According to transition-state theory on HSE06-D3(BJ)//r2SCAN+rVV10, the reaction O-[C4H12NSi]* + MoCp2H2 → O-MoH(C5H5)2* + [C4H12NSi]H (MoCp2H2 = bis(cyclopentadienyl)dihydridomolybdenum) at a full inhibitor layer of bis(dimethylamino)dimethylsilane (bound by SiMe2(NMe2)2 + H* → SiC4H12N* + C2H7N; 2.1 per nm²), less one molecule per cell, on OH-terminated amorphous SiO2 (4.1 OH nm⁻²) (lateral cell area 1.45 nm², under 10 Pa of gas) (remark: not checked against measurements; an unconfirmed saddle; one patch of a glass that a learned potential made; the reference layer relaxed to a lower form; the slab has a lower form; with estimated vibrations) has a log10 of the rate constant of the reaction from the adsorbed state in s⁻¹ (250 °C) of -17.7.
According to r2SCAN+rVV10, an M-phase (P21/c) Hf0.5Zr0.5O2 (011) film with 8 layers of metal ions and vacuum on both sides (alternating Hf and Zr planes, +3% biaxial strain, clean surfaces) (remark: this method missed its lab check) has a change from the bulk in the spacing between cation layers 7 and 8 (counted from the face with the higher vacuum level) of -22.6 %.
At the PBE0-D3(BJ)//ωB97X-D3(BJ) level, gaseous RuI (name: ruthenium monoiodide) (remark: not checked against measurements; probably a little low, as the bonds to iodine come out too short) shows a vertical electron affinity of 1.42 eV.
At the optB88-vdW//rev-vdW-DF2 level, the reaction Ru(cymene)* + O* → Ru* + cyclo[C(CH(CH3)2)CHCHC(CH3)(O)CHCH]* on Ru(10-11) (cymene: p-cymene) (remark: this method puts whole depositions too far uphill) shows a reaction energy (each species adsorbed separately) of 0.99 eV.
According to transition-state theory on r2SCAN-D4//PBE0-D3(BJ), the gas-phase reaction WCp2H2 + HF → WCpH2F + CpH (remark: not checked against measurements; the barrier from the reactants' complex may be much higher) has a log10 of the rate per molecule in s⁻¹ under 100 Pa of the co-reactant (200 °C) of -10.8, a log10 of the rate per molecule in s⁻¹ under 100 Pa of the co-reactant (300 °C) of -8.3 and a log10 of the rate per molecule in s⁻¹ under 100 Pa of the co-reactant (400 °C) of -6.6.
According to GGA-PBEsol, SrTiO3 (perovskite, 4 f.u.) with Ga-for-Ti substitution (×2) and O vacancy (×1) (lowest arrangement found, stress-free, space group Amm2, pseudocubic axes a ≤ b ≤ c, single domain at 0 K and fixed strain) (remark: the same calculation in r2SCAN+rVV10 missed its lab check; the cell is polar, so this may be a frozen ferroelectric's response; omits the quantum motion that keeps real SrTiO3 non-polar) has a permittivity between fields of ±1 MV/cm (along b) of 92.1, a polarization induced by 1 MV/cm (along b) of 8.07 μC/cm² and an energy density stored at 1 MV/cm (along b) of 3.64 J/cm³.
According to rev-vdW-DF2, the dissociation of BOC(CF3)(CHC(CF3)(O))* into hfac* and B* on Rh(211) (hfac: hexafluoroacetylacetonate) (remark: not checked against measurements) has a reaction energy (each species adsorbed separately) of 0.57 eV.
According to scalar-relativistic r2SCAN, an isolated He⁰–In⁰ atom pair (putative electronic ground state) has a highest occupied orbital energy (0.07 Å apart) of -5.68 eV, a highest occupied orbital energy (0.1 Å apart) of -5.62 eV, a highest occupied orbital energy (0.125 Å apart) of -5.59 eV, a highest occupied orbital energy (0.15 Å apart) of -5.58 eV, a highest occupied orbital energy (0.2 Å apart) of -5.55 eV and a highest occupied orbital energy (0.25 Å apart) of -5.42 eV.
At the CCSD(T)//ωB97X-D3(BJ) level, the gas-phase dissociative ionization e⁻ + AlH2(tBu) → AlH2 + tBu⁺ + 2 e⁻ (remark: not checked against measurements) shows a thermochemical threshold energy at 0 K of 9.75 eV.
At the ωB97X-D3(BJ) level, gaseous GeMe3(CF3)⁺ (doublet, cation of: trimethyl(trifluoromethyl)germane) shows a shortest Ge-C distance (center to ligand) of 1.917 Å, a longest Ge-C distance (center to ligand) of 2.542 Å, a smallest C-Ge-C angle of 95 degrees and a largest C-Ge-C angle of 119 degrees.
According to harmonic transition-state theory on RPBE//rev-vdW-DF2, the reaction Ti(CH3CH(CH3)O)2(NH)* + H* → Ti(CH3CH(CH3)O)(NH)* + CH3CH(CH3)OH* on N/Ti-terminated TiN(100) (remark: the saddle is only one stage's, and another may be higher; DFT didn't follow the whole path) has a log10 of the forward rate constant in s⁻¹ (200 °C, per site at unit coverages) of -4.8, a log10 of the forward rate constant in s⁻¹ (300 °C, per site at unit coverages) of -1.8 and a log10 of the forward rate constant in s⁻¹ (400 °C, per site at unit coverages) of 0.3.
At the rev-vdW-DF2//r2SCAN+rVV10 level, the reaction O-H* + MoO2Cl2 → O-MoO2Cl* + HCl at a full inhibitor layer of pyridine (bound by pyridine → pyridine*; 0.9 per nm²) on OH-terminated amorphous Al2O3 (7.2 OH nm⁻²) (supercell area of 1.11 nm²) (remark: not checked against measurements; one patch of a glass that a learned potential made; the slab has a lower form) shows a transition-state energy (relative to the separated reactants) of -0.75 eV, an activation barrier (from the adsorbed state) of 0.73 eV and a reaction energy (from the separated reactants to the separated products) of -0.92 eV.
According to TASK on r2SCAN geometries, Al-doped 4H-SiC (P6₃mc, 1.3×10²¹ cm⁻³, 2.78% of C sites substituted) (neutral impurity under periodic boundary conditions, cubic-like (k) site surrounded by 4 Si, site-symmetry group 3m, cell held at the undoped r2SCAN lattice, without spin-orbit coupling) (remark: not checked against measurements; another form is close in energy, and other methods may prefer it) has a computed mean energy of the lowest minority-spin impurity band in the gap (above the valence band edge) of 1.13 eV, a computed bottom of the lowest minority-spin impurity band in the gap (above the valence band edge) of 0.95 eV, a computed top of the lowest minority-spin impurity band in the gap (above the valence band edge) of 1.34 eV, a filling of the lowest minority-spin impurity band in the gap of 100 %, a share on Al of the lowest minority-spin impurity band in the gap of 21 % and a share on Al's neighbors of the lowest minority-spin impurity band in the gap of 34 %.
According to HSE06 on r2SCAN geometries, the metal atom (of those within 4 Å) whose 1s level changes most at interstitial H (charge +1) in a-InZnO (In:Zn = 2:1) (remark: such values missed their lab check, which had only other elements; a learned potential made the glass; some sites include a lasting rearrangement of the glass) has a size of the quadrupole coupling C_Q of ¹¹⁵In (mean over 4 sites where that is In) of 303 MHz, a size of the quadrupole coupling C_Q of ¹¹⁵In (lowest of 4 sites where that is In) of 220 MHz, a size of the quadrupole coupling C_Q of ¹¹⁵In (highest of 4 sites where that is In) of 354 MHz and a scatter (1σ) of the size of the quadrupole coupling C_Q of ¹¹⁵In (over 4 sites where that is In) of 59 MHz.
According to HSE, the complex formed by an O atom occupying a C lattice site and antisite C on the Si sublattice (O_C–C_Si) in 4H-SiC (most stable geometry for each charge state) (remark: not checked against measurements) has a lowest principal value of the elastic dipole (positive if it expands the crystal) (charge +2, Fermi level at the valence band top) of -26.4 eV, a middle principal value of the elastic dipole (positive if it expands the crystal) (charge +2, Fermi level at the valence band top) of -15.8 eV and a highest principal value of the elastic dipole (positive if it expands the crystal) (charge +2, Fermi level at the valence band top) of 4.5 eV.
According to rev-vdW-DF2, an adlayer of PtCp on Si-terminated PtSi(011) (axes b < a < c) (1.58 nm² cell) (remark: lies above a mixture of thinner and denser layers in rev-vdW-DF2) has a work function (1.3 per nm²) of 3.95 eV and a mean Bader charge per adsorbate (1.3 per nm²) of -0.53 e.
According to LAK on r2SCAN geometries, an O atom (bonded to 3 In and 1 Ga at 1.99 to 2.19 Å) in non-crystalline InGaZnO4 (quenched sample no. 6, free of defects) (remark: such values missed their lab check; a learned potential made the glass) has a quadrupole coupling C_Q of ¹⁷O of -2.42 MHz.
According to HSE06 on r2SCAN+rVV10 geometries, B3-type Al0.75Sc0.25N:Ge with cation-site occupancies of 18.8% Ge and 6.25% compensating vacancies (no applied stress, one SQS realization with cell contents Al24Sc12Ge9N48) (remark: not checked against measurements) has a highest filled level relative to the wurtzite phase's (aligned at the anions) of 0.31 eV and a lowest empty level relative to the wurtzite phase's (aligned at the anions) of -0.29 eV.
At the rev-vdW-DF2 level, the decomposition of chemisorbed or physisorbed AlClI3 to surface-bound AlI3 and Cl on Al/Co-terminated CoAl(110) (remark: this method puts whole depositions too far uphill; an adsorbate has partly split) shows a reaction energy (each species adsorbed separately) of -1.04 eV.
At the RPBE level, a single adatom of Ru on Mo(110) with one quarter of its top-layer sites taken by Cu (remark: the same calculation in r2SCAN+rVV10 missed its lab check on metal adatoms; the added element's arrangement is assumed) shows an adsorption energy from the free atom (negative if bound) of -5.597 eV.
At the ωB97M-V//r2SCAN+rVV10 level, Si2H6/Ge(100)-(2×1)-Cl (one Cl bonded to each dimer atom) (non-dissociative adsorption, θ = 0.78 nm⁻²) (remark: not checked against measurements; at best metastable, as a reacted form is lower in r2SCAN+rVV10) shows an adsorption energy (negative if bound) of -0.27 eV.
At the r²SCAN level, an O atom (bonded to 2 Ga and 1 Zn; 3.03 Å from the defect) at an O vacancy holding one H (charge -1; as H on metal; the missing O was bonded to 3 Ga; nearest metals Ga at 1.8 Å, Ga at 1.9 Å, Ga at 2.3 Å, Zn at 3.1 Å and Zn at 3.2 Å) in a-GaZnO (Ga:Zn = 1:1) (remark: such values missed their lab check; a learned potential made the glass; metals trap two of the electrons, and in HSE06 such forms are almost never as stable as charge +1) shows a quadrupole coupling C_Q of ¹⁷O of 5.94 MHz and a field-gradient asymmetry η of 0.22.
According to r2SCAN+rVV10, a free-standing (111) film of 5 cation layers cut from cubic (fluorite, Fm-3m) CeO2 (with 1 × (O replaced by 2 F) on each face per 51 Å² cell) (remark: the same calculation in HSE06 missed its lab check; the k-mesh can miss a band edge) has an ionisation energy (from the bulk band edge, mean of both faces) of 7.83 eV.
At the LAK on r2SCAN geometries level, silicon (space group Fd-3m) substitutionally doped with tin to 9.2×10²⁰ atoms/cm³ (1.85 atomic percent) (neutral dopants arranged periodically, fixed undoped r2SCAN cell, without spin-orbit interaction) (remark: not checked against measurements) shows a shift of the valence band edge on doping (aligned at the host's cores) of 0.073 eV, a spectral weight kept by the valence band edge of 94 %, a share of the valence band edge on Sn of 7.6 %, a shift of the conduction band edge on doping (aligned at the host's cores) of 0.003 eV, a spectral weight kept by the conduction band edge of 99 % and a share of the conduction band edge on Sn of 2.4 %.